Calculated properties

r2SCAN gives the (101) surface of Rb2Cr4O13 (P21/c) an energy change upon H2O adsorption on a metal or metalloid ion of -0.59 eV, an energy change upon CO adsorption on a metal or metalloid ion of -0.18 eV and a cation-site adsorption energy of CO relative to that of H2O of 0.41 eV.

r²SCAN+U predicts that the CoMn2AuO6 (0 0 1) surface (No. 12) (on: cation) (remark: with the H2O split) has an energy change upon H2O adsorption on a metal or metalloid ion of -2.42 eV.

r2SCAN predicts that the Ta2O5 (1 0 0) surface (No. 12) (on: cation) has an energy change upon H2O adsorption on a metal or metalloid ion of -0.89 eV, an energy change upon NH3 adsorption on a metal or metalloid ion of -1.19 eV and a cation-site adsorption energy of H2O relative to that of NH3 of 0.30 eV.

r2SCAN gives the CuMoO4-III (0 1 0) surface (on: cation) an energy change upon H2O adsorption on a metal or metalloid ion of -0.64 eV, an energy change upon NH3 adsorption on a metal or metalloid ion of -0.77 eV and a cation-site adsorption energy of H2O relative to that of NH3 of 0.13 eV.

r2SCAN predicts that the Ga5Cr(BO3)6 (1 2 2) surface (No. 2) (on: cation) has an energy change upon H2O adsorption on a metal or metalloid ion of -1.53 eV, an energy change upon NH3 adsorption on a metal or metalloid ion of -1.84 eV and a cation-site adsorption energy of H2O relative to that of NH3 of 0.32 eV.

r2SCAN predicts that the (001) surface of β-VO(PO4) (Pnma) (on: cation) has an energy change upon H2O adsorption on a metal or metalloid ion of -1.07 eV, an energy change upon NH3 adsorption on a metal or metalloid ion of -1.38 eV and a cation-site adsorption energy of H2O relative to that of NH3 of 0.31 eV.

r2SCAN predicts that the CoGa3(BO3)4 (10-11) surface (No. 155) (remark: with the H2O split) has an energy change upon H2O adsorption on a metal or metalloid ion of -2.71 eV and a cation-site adsorption energy of H2O relative to that of NH3 of -0.60 eV.

r²SCAN+U gives the NiCr2O7 (1 0 0) surface (No. 205) an energy change upon H2O adsorption on a metal or metalloid ion of -0.92 eV, an energy change upon NH3 adsorption on a metal or metalloid ion of -1.36 eV and a cation-site adsorption energy of H2O relative to that of NH3 of 0.44 eV.

r²SCAN+U predicts that the HgCr2O7 (0 0 1) surface (No. 4) (on: cation) has an energy change upon H2O adsorption on a metal or metalloid ion of -0.59 eV, an energy change upon NH3 adsorption on a metal or metalloid ion of -0.95 eV and a cation-site adsorption energy of H2O relative to that of NH3 of 0.36 eV.

r2SCAN predicts that the LiHgAl3Si3O12 (1 1 0) surface (No. 2) (remark: with the H2O split) has an energy change upon H2O adsorption on a metal or metalloid ion of -2.32 eV and a cation-site adsorption energy of H2O relative to that of NH3 of -0.45 eV.

r²SCAN+U predicts that the ramsdellite TiO2 (1 0 0) surface (on: cation) has an energy change upon H2O adsorption on a metal or metalloid ion of -0.93 eV, an energy change upon NH3 adsorption on a metal or metalloid ion of -1.13 eV and a cation-site adsorption energy of H2O relative to that of NH3 of 0.20 eV.

r2SCAN gives the HgCrO4 (0 0 1) surface (No. 14) an energy change upon H2O adsorption on a metal or metalloid ion of -0.73 eV, an energy change upon NH3 adsorption on a metal or metalloid ion of -1.06 eV and a cation-site adsorption energy of H2O relative to that of NH3 of 0.33 eV.